First-principles data

gaseous AsH(NHMe)2⁺, doublet, cation of: bis(methylamino)arsine | ωB97X-D3(BJ) | zero point energy (ZPE) 3.184 eV